Simulation summary

Task: estimate the rev-vdW-DF2//r²SCAN+rVV10 result for CF3COOH(ads) on bare monoclinic-phase ZrO2(-111) (coverage 0.75 per nm², reacted: split into C2O2F3 (on Zr) and H (on O), 1 O-H bond opened) (remark: not checked against measurements; other products may be lower).
Answer: reactive adsorption energy from the gas (negative if exothermic) -2.57 eV